1. InF3 (space group R-3c): PET-OMAD-S (machine-learned potential) K0 18 GPa
2. β-GaN, at 12 GPa: DFT-PBEsol K0 239 GPa [experiment: GaN (wurtzite, P63mc) at ambient pressure: bulk modulus = 195 GPa]
3. RhCo₅ (space group P4/mmm): SevenNet-l3i5 (machine-learned potential) K0 226 GPa
4. MgTe (space group R3m): PET-OMAD-S (machine-learned potential) K0 38 GPa
5. SrLa₂ZnO₅ (space group I4/mcm): SevenNet-l3i5 (machine-learned potential) K0 102 GPa
6. Ta₄WV (space group P4/mmm): DFT-PBEsol K0 220 GPa
7. HfTi₃Ge₂ (space group I4mm): PET-OMAD-S (machine-learned potential) K0 124 GPa
8. Cr3Si-type Ta₃Pt: DFT (r2SCAN) K0 241 GPa
9. HfCuZn₄ (space group P6/mmm): DFT-PBEsol K0 120 GPa
10. Zn₂GeSiP₄ (space group I-4): DFT-PBEsol K0 88 GPa
11. MgGa₂SnN₄ (space group I-42m): DFT-PBEsol K0 156 GPa
12. Nb₅In (space group P4/mmm): DFT-PBEsol K0 166 GPa